{"formula": "RuAl2", "sg": "P-3m1", "case": "(10-10) surface, 14.8 Å film", "xc": "GGA-PBE", "remark": "doubtful: it includes the strain energy of another functional's geometry", "surface energy γ [J m-2]": 1.59}